{"compound": "OH-terminated amorphous SiO2 (4.1 OH nm⁻²)", "system": "band of the twist of CH2 bonded to C and N (mixed with the rock of CH3 bonded to C; the lower in wavenumber of 2 such; one mode per cell) at the reacting site before the step (O)2Hf(NEtMe)2* + H2O → (O)2Hf(NEtMe)(OH)* + HNEtMe (earlier: Hf(NEtMe)4 binds at O-H and loses NEtMe as HNEtMe, then the grafted group loses NEtMe as HNEtMe to another O-H), simulation cell of 1.5 nm²", "method": "DFT-PBEsol", "remark": "such values missed their lab check in r2SCAN+rVV10; one small patch, and a learned potential made the glass", "harmonic frequency [cm^-1]": 1226}